{"formula": "amorphous InGaZnO4 of low density (5.24 g/cm³)", "case": "O atom (bonded to 1 In, 1 Ga and 1 Zn; 3.00 Å from the defect) at interstitial H (charge +1; as a hydroxyl; nearest metals Zn at 2.4 Å, In at 2.6 Å, Zn at 2.6 Å, Zn at 2.8 Å and In at 2.9 Å)", "xc": "HSE06 on r2SCAN geometries", "remark": "such values missed their lab check; a learned potential made the glass", "C_Q (e²qQ/h) of ¹⁷O [MHz]": 5.13}